First-principles data

Q: What does r2SCAN+rVV10 give for Mg-Hf co-doped wurtzite AlN with 8.33% Mg and 8.33% Hf on the cation sites ((0001) epitaxial film, biaxial strain of -1%, alloy modelled by one Al40Mg4Hf4N48 SQS, spatially uniform P reversal passing through hexagonal BN-like layers)?
A: The transition-state volume per cation is 19.33 Å^3, the axial ratio c/a at the transition state is 1.443 and the calculated energy gap (at the transition state) is 2.34 eV.

Task: estimate the DFT (r2SCAN) result for NbSi2 (No. 180) (C40 phase, under uniaxial tensile stress along [2-1-10]).
Answer: strain perpendicular to both the pulling direction and [0001] at 1% axial extension -0.1 %, strain perpendicular to both the pulling direction and [0001] at 2.5% axial extension -0.3 %, strain perpendicular to both the pulling direction and [0001] at 5% axial extension -0.6 %, strain perpendicular to both the pulling direction and [0001] at 7.5% axial extension -0.9 %, strain perpendicular to both the pulling direction and [0001] at 10% axial extension -1.0 % and strain perpendicular to both the pulling direction and [0001] at 12.5% axial extension -1.3 %

Task: estimate the HSE06 on r2SCAN geometries result for an O atom (bonded to 1 In and 3 Zn; 2.73 Å from the defect) at an O vacancy holding two H (charge 0; as two H on metals; the missing O was bonded to 1 In and 3 Zn; nearest metals In at 2.0 Å, Zn at 2.1 Å, Zn at 2.1 Å, Zn at 2.3 Å and In at 3.3 Å) in In-Zn-O in the amorphous phase (In:Zn at. ratio 1:3) (remark: such values missed their lab check; a learned potential made the glass).
Answer: ¹⁷O C_Q -1.59 MHz

Task: estimate the r2SCAN+rVV10 on rescaled r2SCAN geometries result for a S interstitial (S_i) in NTa (No. 187) (S on the N site with the host atom pushed off it, p(H2S) = p(H2) = 1 bar, assuming no compound formation) (remark: not checked against measurements; the small cell strains the interstitial, raising its energy).
Answer: log10 of the equilibrium concentration of dissolved S in atoms per host atom at 100 °C -95.2, log10 of the equilibrium concentration of dissolved S in atoms per host atom at 400 °C -54.0 and log10 of the equilibrium concentration of dissolved S in atoms per host atom at 800 °C -34.7

Q: What does HSE06 on r2SCAN+rVV10 geometries give for tetragonal HfO2:Sn (P42/nmc, Sn at 6.25% of cations) (epitaxially strained to the (111) plane of the polar phase at -2% biaxial strain, in its own lowest-energy orientation, single Hf30Sn2O64 SQS) (remark: the same calculation in r2SCAN+rVV10 missed its lab check; the tetragonal cell is distorted, and is tetragonal only on average)?
A: The energy difference from the polar Pca2_1 film, E − E_film(Pca2_1) is 5.2 meV per formula unit.

Q: What does hybrid DFT (HSE06) give for a Cu–Na defect pair (CuZn–NaZn) in wurtzite OZn (charge 0, spin 1, about Cs symmetry, nucleus: Zn with 4 O at 1.95 to 2.03 Å, 3.22 Å from the atom with the most spin, mean of 2 alike) (remark: the isotropic part lacks core polarization)?
A: The ⁶⁷Zn Fermi contact parameter a is -2.96 MHz and the Zn-67 anisotropic HFCC A_dip (A∥ = A_iso + 2A_dip) is 0.39 MHz.

Task: estimate the DFT (PBEsol) result for the band of the Si-H stretch of SiH bonded to three Si (2 modes per cell) beside the reacting site before the step SiH2Cl2(g) → SiH2Cl* + Cl* (at two bonded surface atoms (bare Si and bare Ge)) on otherwise H-terminated Si(110) (cell area 1.3 nm²).
Answer: avg. bond length (stretching bonds) 1.509 Å

Task: estimate the DFT (r2SCAN) result for a near-interface In vacancy with 2 incorporated H atoms in an amorphous Al2O3/bixbyite In2O3(001) stack (located in bixbyite-type In2O3 at a distance of 3.7 Å from interface 1) (remark: one site in one model; shallow levels aren't counted).
Answer: thermodynamically stable charge state q at E_F = E_v of bixbyite In2O3 2 e and q_stable (E_F = E_CBM of bixbyite In2O3) -1 e

Task: estimate the optB86b-vdW result for a 6-layer stack of WSe2 in AbA CaC BcB CaC AbA BcB stacking (sites lettered from the bottom, anions in capitals) (remark: not checked against measurements).
Answer: VBM relative to the vacuum level above -5.125 eV and E_CBM − E_vac (top side) -4.083 eV

Q: What does r2SCAN+rVV10//rev-vdW-DF2 give for SiBrI3 on the Mo/Si-terminated (110) surface of tetragonal MoSi2 (remark: the same calculation in rev-vdW-DF2 missed its lab check)?
A: The E_ads (negative if bound) is -3.04 eV and the formation energy with HBr(g), SiH4(g), HI(g) and H2(g) as reference species is -5.88 eV.

Q: What does hybrid DFT (HSE06) give for Si-site C complexed with F in the vicinity of the interface between SiO2 and basal-plane 4H-SiC (5.8 Å from the SiO2/4H-SiC(0001) Si-face interface (interface 1), on the 4H-SiC side) (remark: one site in one model; includes a wider rearrangement of the stack; not checked against measurements)?
A: The binding energy of F relative to the gas-phase atom (Fermi energy at the valence-band maximum of 4H-SiC, positive if favourable) is 2.94 eV.

Q: What does DFT (r2SCAN) give for vacancy-mediated migration of Ge in B2Nb (No. 191) (substitutional on the Nb site, paired with V_Nb)?
A: The Q_B(Ge, TS) from Bader charge analysis is 0.48 e, the magnetic moment of Ge at the transition state is 0 μ_B, the relaxation volume ΔV_rel at the transition state is 3.9 Å^3, the minimum Ge-B distance at the transition state is 2.19 Å and the minimum Ge-Nb distance at the transition state is 2.47 Å.

Q: What does hybrid DFT (HSE06) give for substitutional Co on the Hf site (CoHf) in HfO4Zr (No. 2) (ordered alloy)?
A: The shortest Co–O bond length, q = -2 is 2.05 Å and the Δr(Co) from the lattice site, q = -2 is 0.09 Å.

Task: estimate the r2SCAN on r2SCAN+rVV10 geometries result for an N atom (bonded to N) of intact adsorbed N2 on clean (001)-oriented monoclinic HfO2 surface (adsorbate coverage of 0.95 per nm²) (remark: the surface is metastable, as it has a lower form).
Answer: Bader charge on N in the ground state 0.36 e

Task: estimate the DFT (r2SCAN) result for a Si dangling bond (backed by two Si and one Ge) near the interface of SiO2 on Si0.5Ge0.5(001) strained to Si (0.8 Å into the Si0.5Ge0.5 from interface 2, total charge +1, reaction: Si-H + H on an anion → bare Si + H2) (remark: one path at one site in one model; the same calculation in HSE06 missed its lab check).
Answer: reverse activation energy 0.36 eV

Task: estimate the r2SCAN+rVV10 result for one HF molecule on free-standing monolayer h-BN with a 13-atom hole (the three rings about one B) whose 9 rim atoms each carry one H (in its physisorption well).
Answer: calculated Γ-point energy gap E_g in a supercell with 92 sheet atoms 5.03 eV